## Sr2Y3Te6 (C2/m, monoclinic)
r²SCAN+rVV10 results
Y–Te nearest-neighbor distance: 3.08 angstrom
Sr–Te nearest-neighbor distance: 3.26 angstrom